Calculated properties

Formula, Functional, Remark, Enthalpy change of the reaction at 298 K [kJ mol⁻¹], ΔS_rxn at 298 K and 1 bar [J/(mol K)]
gas-phase reaction SnCl3(NMe2) → SnHCl3 + MeN=CH2, PBE0-D3(BJ), not checked against measurements, 106.9, 162